Calculated properties

formula, symmetry, method, unscreened Drude ħω_p [eV], smallest eigenvalue of the unscreened plasma frequency tensor [eV], lowest plasmon energy [eV], solar absorptance αs (opaque) [%], luminous transmittance T_lum for a 10 nm thin film [%], spectral width of the hyperbolic regime [eV]
orthorhombic La3MoC3, Cmcm, DFT-r2SCAN, 2.24, 1.28, 11.82, 57, 31, 0.28